Calculated properties

Q: What does r2SCAN meta-GGA give for hexagonal Sc$_{4}$AuC$_{2}$Sb (P$\bar{6}$m2)?
A: The resistivity times mean free path along worst axis is 145 ×10⁻¹⁶ Ω m² and the spin polarisation of current is 1 %.

Task: estimate the r2SCAN meta-GGA result for tetragonal Ti$_{2}$ReB$_{2}$ (P4/mbm).
Answer: permittivity at 633 nm (ε1) 5.6 and permittivity at 633 nm (ε2) 21